{"compound": "GaIn3TeSe3", "space_group": "Cm", "system": "2D slab, layer count 1", "method": "PBE+D3(BJ)", "mean distance to the nearest neighbour [Å]": 2.623, "height between the outermost atoms [Å]": 5.535, "lattice constant a [Å]": 4.023, "lattice constant b [Å]": 6.965}
{"compound": "RuTe2 (ruthenium ditelluride)", "space_group": "Pa-3", "method": "PBE", "calculated gap between filled and empty levels [eV]": 0.072}
{"compound": "Sc3In2N5", "space_group": "C2/m", "system": "Ti substituting for Sc (site 1 of 2), 1 in 9", "method": "revTPSS", "remark": "doubtful", "net spin moment of the cell [μB]": 0.408, "largest spin moment on one atom [μB]": 0.221}
{"compound": "Li3FeN2", "space_group": "C2/c", "system": "Ag substituting for Li (next to 2 Fe, 4 Li and 4 N), 1 in 12", "method": "PBEsol", "density of states within about 0.4 eV of the Fermi level [states/eV per atom]": 0.399, "spin polarisation near the Fermi level [%]": -26.61, "net spin moment of the cell [μB]": 3.664, "largest spin moment on one atom [μB]": 1.179}
{"compound": "Mo2S2TeSe", "space_group": "P3m1", "system": "V_Se^{×} defect (site 2 of 2), 36-atom host supercell", "method": "rev-vdW-DF2", "mean outward shift of the defect site's first shell of neighbours [Å]": 0.001, "largest shift of a host atom [Å]": 0.058}
{"compound": "NbTa2Ge6", "space_group": "C222", "method": "PW91", "density of states within about 0.4 eV of the Fermi level [states/eV per atom]": 0.338}
{"compound": "SnSi3(100) surface", "space_group": "P2/m", "system": "d_slab = 17.1 Å, hydrogen termination", "method": "HSE06@PBE", "calculated smallest direct gap [eV]": 1.015}
{"compound": "bcc iron(110) surface", "space_group": "Im-3m", "system": "slab thickness = 10.0 Å", "observed": "bulk Fe (Im-3m): band gap 0 eV (a metal, no gap)", "method": "MS2", "calculated band gap [eV]": 0.00}